A-type Dy2O3 by PBE0 => high-frequency relative permittivity 3.95, min. optical phonon freq. (Γ point) 107 cm^-1, maximum zone-center phonon frequency with LO-TO splitting 637 cm^-1; vs experiment: Dy2O3 (Ia-3): electronic permittivity = 3.42 (optical region, evaporated thin film)
antiperovskite Ca3BiN in Pm-3m by r²SCANh => high-frequency relative permittivity 8.85, min. optical phonon freq. (Γ point) 105 cm^-1, maximum zone-center phonon frequency with LO-TO splitting 419 cm^-1